PBEsol gives Ga3PAsSb (Imm2) a longest Ga bond length in the first coordination shell of 2.590 angstrom.
PBE gives In2GaAl3P2N4 (P1) (biaxial ε∥ = +2.4%, (001) plane) a longest Ga bond length in the first coordination shell of 2.316 angstrom and a relative change in the (001) interplanar spacing of -1.579 %.
PBEsol gives ordered Al1.5Ga0.5O3 (Cm) (biaxial ε∥ = -3%, (010) plane) a longest Ga bond length in the first coordination shell of 2.047 angstrom and a relative change in the (010) interplanar spacing of 1.810 %.
PBE predicts that beta-GaAlO3 (C2/m) (under uniaxial strain of +1.5% in the [010] direction) has a longest Ga bond length in the first coordination shell of 2.116 angstrom and an average transverse strain of -0.414 %.
PBEsol predicts that InGa2P3 (Cm) (under uniaxial strain of +1.5% in the [100] direction) has a longest Ga bond length in the first coordination shell of 2.413 angstrom and an average transverse strain of -0.378 %.
PBEsol gives In2GaAlN4 (Pm) (under uniaxial strain of +1% in the [001] direction) a longest Ga bond length in the first coordination shell of 2.056 angstrom and an average transverse strain of -0.267 %.
LDA predicts that Mg2Sc2AlGaO8 (Pm) (+0.8% uniaxial strain along [100]) has a longest Ga bond length in the first coordination shell of 1.928 angstrom and an average transverse strain of -0.269 %.
PBE gives Ga2AlSb3 (Imm2) (at 4.5 GPa) a longest Ga bond length in the first coordination shell of 2.621 angstrom and a (V − V0)/V0 of -7.685 %.
PBE predicts that InGaAl2O6 (Cm) (biaxial ε∥ = +0.5%, (001) plane) has a longest Ga bond length in the first coordination shell of 2.123 angstrom and a relative change in the (001) interplanar spacing of -0.343 %.
PBEsol gives ordered GaP0.4As0.6 (Imm2) (under uniaxial strain of -1% in the [010] direction) a longest Ga bond length in the first coordination shell of 2.441 angstrom and an average transverse strain of 0.224 %.
PBEsol predicts that CrGaF5 (Immm) (biaxial ε∥ = +4.5%, (010) plane) has a longest Ga bond length in the first coordination shell of 1.990 angstrom and a relative change in the (010) interplanar spacing of -2.235 %.
r2SCAN gives Ga3AsSb2 (Imm2) a longest Ga bond length in the first coordination shell of 2.655 angstrom.